First-principles data

r2SCAN+rVV10 on rescaled r2SCAN geometries run on cubic ScAl3 in Pm-3m, No. 221, N bound to the Al vacancy, nitrogen with 3 Al and 2 Sc in its coordination shell (remark: not checked against measurements) finished: binding energy E_b between the vacancy and the N interstitial (zero-point vibrations omitted, positive if binding is favourable) = 0.69 eV, energy released when the vacancy captures an interstitial N atom (positive if exothermic, with r²SCAN zero-point correction) = 0.67 eV
RPBE on rescaled r2SCAN geometries run on cubic Ni3Si in Pm-3m, No. 221, N bound to the Si vacancy, nitrogen with 1 Si and 4 Ni in its coordination shell (remark: not checked against measurements) finished: binding energy E_b between the vacancy and the N interstitial (zero-point vibrations omitted, positive if binding is favourable) = 1.04 eV, energy released when the vacancy captures an interstitial N atom (positive if exothermic, with r²SCAN zero-point correction) = 1.07 eV
PBEsol on rescaled r2SCAN geometries run on cubic TaC in Fm-3m, No. 225, N bound to the Ta vacancy, N with 5 Ta in its coordination shell, host C pushed out of the lattice sites (remark: not checked against measurements) finished: binding energy E_b between the vacancy and the N interstitial (zero-point vibrations omitted, positive if binding is favourable) = 3.53 eV, energy released when the vacancy captures an interstitial N atom (positive if exothermic, with r²SCAN zero-point correction) = 3.58 eV
PBEsol on rescaled r2SCAN geometries run on cubic AlIr in Pm-3m, No. 221, N bound to the Ir vacancy, nitrogen with 4 Al and 1 Ir in its coordination shell (remark: not checked against measurements; the real crystal is probably full of vacancies, unlike this ideal one) finished: binding energy E_b between the vacancy and the N interstitial (zero-point vibrations omitted, positive if binding is favourable) = 2.30 eV, energy released when the vacancy captures an interstitial N atom (positive if exothermic, with r²SCAN zero-point correction) = 2.30 eV
r²SCAN run on hexagonal Ru in P6_3/mmc, No. 194, one nitrogen atom captured by a single vacancy, N in 3-fold Ru coordination (remark: not checked against measurements) finished: binding energy E_b between the vacancy and the N interstitial (zero-point vibrations omitted, positive if binding is favourable) = 1.23 eV, interstitial N–vacancy binding energy including zero-point energy (positive = attractive) = 1.24 eV
r2SCAN+rVV10 on rescaled r2SCAN geometries run on cubic AlOs in Pm-3m, No. 221, N bound to the Os vacancy, nitrogen with 2 Al and 3 Os in its coordination shell (remark: not checked against measurements) finished: binding energy E_b between the vacancy and the N interstitial (zero-point vibrations omitted, positive if binding is favourable) = 0.65 eV, energy released when the vacancy captures an interstitial N atom (positive if exothermic, with r²SCAN zero-point correction) = 0.65 eV
r2SCAN+rVV10 on rescaled r2SCAN geometries run on tetragonal Al3Ti in I4/mmm, No. 139, N bound to the Al vacancy, energetically preferred Al site, 3 Al and 2 Ti in the coordination shell of N (remark: not checked against measurements) finished: binding energy E_b between the vacancy and the N interstitial (zero-point vibrations omitted, positive if binding is favourable) = 1.05 eV, energy released when the vacancy captures an interstitial N atom (positive if exothermic, with r²SCAN zero-point correction) = 1.04 eV
r2SCAN+rVV10 on rescaled r2SCAN geometries run on PtAl2 in Fm-3m, N trapped at a vacancy of Pt, N next to 4 Al (remark: not checked against measurements; a lower, broken-up form of the interstitial isn't counted) finished: binding energy E_b between the vacancy and the N interstitial (zero-point vibrations omitted, positive if binding is favourable) = 2.74 eV, energy released when the vacancy captures an interstitial N atom (positive if exothermic, with r²SCAN zero-point correction) = 2.75 eV